{"formula": "a Ga vacancy with added H near the interface of amorphous SiO2 on amorphous InGaZnO4 (model 2)", "case": "2.4 Å into the amorphous InGaZnO4 from interface 1", "xc": "TASK", "remark": "one site in one model; shallow levels aren't counted; the defect moves or rebonds away from this site; includes a wider rearrangement of the stack", "stable charge state at the VBM of amorphous InGaZnO₄ [e]": 2, "equilibrium charge state at E_F = E_C in a-InGaZnO₄ [e]": -2}
{"formula": "V_O + Se near the interface of a-Al₂O₃ on a-InGaZnO₄", "case": "in the amorphous Al₂O₃, 0.6 Å away from interface 1", "xc": "r²SCAN", "remark": "one site in one model; shallow levels aren't counted; the passivant doesn't stay bonded at the defect; includes a wider rearrangement of the stack; its depth differs with its charge", "stable charge state at the VBM of amorphous InGaZnO₄ [e]": 4, "equilibrium charge state at E_F = E_C in a-InGaZnO₄ [e]": 0.00}